Formula  Case  Theory  Remark  Apparent activation energy relative to the separated reactants [eV]  Reaction barrier from the adsorbed state [eV]  Transition-state energy difference between the inhibited and uninhibited surfaces (inhibited − uninhibited, each at its best site) [eV]
amorphous HfO2 with 6.7 OH per nm²  reaction O-H* + HfCp(NMe2)3 → O-Hf(C5H5)(NMe2)2* + HNMe2 (HfCp(NMe2)3 = (cyclopentadienyl)tris(dimethylamido)hafnium) at a full inhibitor layer of 1,2,4-triazole (bound by triazole + OH* → C2H2N3* + H2O; 4.2 per nm²), 1.19 nm² cell  ωB97M-V//r2SCAN+rVV10  not checked against measurements; a surface atom is drawn up, over an unknown barrier; from a constrained structure, not a true saddle; one patch of a glass that a learned potential made  1.50  2.65  3.31